The initial uptake of tris(dimethylamino)silane after the inhibitor aniline (100 Pa; a layer with a one-molecule gap in each cell wherever it stays) on bare tungsten(110) versus amorphous SiO₂, OH coverage 4.1 nm⁻² (at 10 Pa precursor) was studied in transition-state theory on r2SCAN+rVV10 (no better than guessing on published processes) (remark: this method missed its lab check on sticking probabilities; first steps on ideal surfaces, not a film's selectivity; one patch of a glass that a learned potential made; the slab has a lower form; this approach missed its lab check on selectivity; uptake on W(110) is rough), where its log10 of the uptake rate on W(110) over that on SiO2 (150 °C) equals 1.7, its log10 of the uptake rate on W(110) over that on SiO2 (250 °C) equals 2.8 and its log10 of the uptake rate on W(110) over that on SiO2 (350 °C) equals 3.5.